Computed values

| crystal | symmetry | method | volume per atom [Å^3/atom] |
|---|---|---|---|
| Ba4BiSbTe | I212121 | optB86b-vdW | 40.7 |